LaYAuZn in P4mm, No. 99 by DFT (PBEsol) -> D(E) averaged from about 0.2 eV below to about 0.2 eV above E_F 0.868 states/eV per atom, avg. Fermi velocity v_F 3.079 10⁵ m/s, VRH shear modulus G 28.57 GPa, Hill Young's modulus E_H 75.51 GPa, second-order elastic constant C11 98.34 GPa, second-order elastic constant C12 59.51 GPa